{"formula": "[Pd(OH)₂(H₂O)₄]²⁺(aq)", "case": "octahedral, S = 0", "xc": "ωB97M-V/SMD//B3LYP-D4 with no outer waters", "Pd–OH Wiberg bond index (min)": 0.66, "highest Wiberg bond index (WBI) between Pd and a hydroxide ligand": 0.67, "lowest Pd–H2O bond order (Wiberg)": 0.23, "max Wiberg BO for Pd–aqua bonds": 0.36}